Ba4AsSe2 (010) (Cmcm), 15.1 Å thick by DFT-PBEsol => E_vac − EF 2.37 eV
InSc2Y3N6 (010) (Cmmm), 7.1 Å thick by GAM => valence band maximum below the vacuum level 3.30 eV
AlTa5Si2 (Fmmm), Al-site Pb, substituted fraction x = 1/4 by DFT-HSE06 => average DOS within approximately ±0.4 eV of the Fermi level 0.231 states/eV per atom
Zn4HgS4Se (Cm), neutral Zn vacancy (site 4 of 4), 30-atom cell, μi = μi(pure element) by PET-OMat-S (machine-learned potential) => E_f 3.71 eV
Cd8S3Se3Te2 (Pm), neutral Se-on-S antisite (site 1 of 2), cell size N_atoms = 32 by vdW-DF2 => calculated widest gap in the density of states around EF 0.214 eV, calculated E_gap (HOMO-LUMO) 0.214 eV
CrVTaC2 (R3m) by PBEsol+DMFT => calculated energy band gap 0.00 eV
Cr2Tl2BaO8 (R-3m), neutral O vacancy (2-fold site), cell size N_atoms = 26 by DFT-r2SCAN (remark: doubtful) => highest spin magnetic moment among all atomic sites 1.403 μ_B
In2Sb4Se4Te5, Sb-site Ti (site 2 of 4) in a sheet, substituted fraction x = 1/8 by DFT-PBEsol => calculated widest gap in the density of states around EF 0.440 eV, calculated E_gap (HOMO-LUMO) 0.000 eV
Mn3N (11-20) (P-6m2), 6.4 Å thick by DFT-PBEsol (remark: doubtful) => E_vac − EF 4.12 eV
NaSO4 (001) (P-1), 11.5 Å thick by DFT (LDA) (remark: doubtful: it includes the strain energy of another functional's geometry) => surface energy per unit area 0.35 J/m2
AlCu2Ba (11-20) (R-3m), 12.8 Å thick by HSE12 (remark: doubtful) => average DOS within approximately ±0.2 eV of the Fermi level 0.540 states/eV per atom
Ag3Ga2AlSe6 (I-4) by DFT-r2SCAN => ΔHf -0.61 eV atom⁻¹